Calculated properties

thermal ALD recipe for NbSi2 on silicon-terminated NbSi2(10-12) with Nb(N(CH3)2)5 dosed before SiH2Cl2, doses: 10 Pa for 2 s then 100 Pa for 10 s, with 5 s purges by a mean-field microkinetic model on optB88-vdW//rev-vdW-DF2 (worse than guessing on published processes) (remark: this model missed its lab check; growth from the precursor alone may be false; the model has no sink for the precursor's carbon, so any that stays limits growth; some by-products' volatility is assumed; saturation is unsure, as dense layers rebuild the surface; no growth of NbSi2, with solid Si3N4 favoured; that may be false, as this functional puts deposition too far uphill) → net Nb deposition per ALD cycle at 100 °C 0.00 atoms/nm², net Si deposition per ALD cycle at 100 °C 0.0092 atoms/nm², net Si deposition per ALD cycle at 300 °C 0.00 atoms/nm²